Calculated properties

Crystal  Space group  System  Functional  Remark  Result
cubic Cu3CaO4(100)  #223  terminated by half a layer of CaCu2, with CuO4 beneath  r²SCAN  -  mean tensile surface stress (τ11 + τ22)/2 1.0 N/m
Y3Ru0.25Rh0.75  #62  random solid solution  r²SCAN  -  formation enthalpy -0.46 eV per atom
monoclinic Cu2Sr4O7  #14  vacancy on the O sublattice, 4e Wyckoff site, (x, y, z) = (0.0, 0.51, 0.77)  r2SCAN with HSE06 band edges  further charges may be stable  E(0/+) - E_VBM 1.28 eV; E_CBM - E(0/+) 0.89 eV
β-As2Te3  R-3m  (0001) surface, ending in Te over As  r2SCAN+rVV10  -  surface formation energy 0.18 J/m^2